Crystal  Symmetry  Functional  Result
La₄Sb₂AsS  P2/m  r²SCAN+rVV10  ratio of absorption cross-section to particle volume for a small sphere suspended in water at wavelengths of 400 to 700 nm 11 μm²/μm³; ratio of absorption cross-section to particle volume for a small sphere suspended in water at wavelengths of 700 to 1350 nm 4.1 μm²/μm³
AgBIF4  C2/m  r²SCAN+rVV10 shifted to the HSE06 gap  index of refraction along b at a wavelength of 589 nm 1.61; refractive index at 589 nm for light polarized at 22° to a 1.72; index of refraction at 589 nm for light polarized 31° from the c-axis 3.18